Computed values

| Formula | Case | Functional | Result |
|---|---|---|---|
| aqueous [Si(C7H4O3)(OH)3]⁻ | trigonal bipyramidal, singlet, ligand bound by 1 carboxyl O and 1 phenolic O; ligand, in any protonation state: salicylate | ωB97M-V/SMD//B3LYP-D4 with no outer waters | Wiberg bond order from Si to the ligand's phenolic O 0.60; WBI(Si–O_carboxyl) 0.45; lowest Si–OH WBI 0.60; largest Si–O(hydroxo) Wiberg bond index 0.70 |
| [Si(C₆H₄O₂)₃]²⁻(aq) | octahedral, singlet, ligand bound by 6 phenolic O; ligand, in any protonation state: catecholate | ωB97M-V/SMD//B3LYP-D4 with no outer waters | Wiberg bond order from Si to the ligand's phenolic O 0.51 |
| [SiO(C₆H₄O₂)(OH)₂]²⁻(aq) | tetrahedral, singlet, ligand bound by 1 phenolic O; ligand, in any protonation state: catecholate | ωB97M-V/SMD//B3LYP-D4 with no outer waters | Wiberg bond order from Si to the ligand's phenolic O 0.60; Wiberg bond index (WBI) of the Si–oxo bond 1.10; lowest Si–OH WBI 0.66; largest Si–O(hydroxo) Wiberg bond index 0.72 |